Simulation summary

Compound  Space group  System  Theory  Result
CuAl2-type In2Cu  I4/mcm, no. 140  +4.5% [001]/[100] shear strain  LDA  DOS within ~0.2 eV of EF 0.351 states/eV per atom; energy difference ΔE with respect to the unstrained lattice 2.899 meV atom⁻¹; shear stress 1.230 GPa
NiTe  R3m, no. 160  at the lattice parameters of PdTe  r²SCAN+SOC  DOS within ~0.2 eV of EF 0.687 states/eV per atom
ZrVBi  I4/mmm  -  PBEsol  DOS within ~0.2 eV of EF 0.770 states/eV per atom; spin polarisation of the electronic states near the Fermi level -11.52 %; Voigt–Reuss–Hill shear modulus 29.98 GPa; Young's modulus E in the Hill approximation 80.46 GPa; single-crystal elastic constant C11 119.3 GPa; single-crystal elastic constant C12 45.00 GPa
NbP  Cmcm, no. 63  -  vdW-DF3-opt2  DOS within ~0.2 eV of EF 0.547 states/eV per atom; mean Fermi velocity ⟨vF⟩ 4.242 10⁵ m/s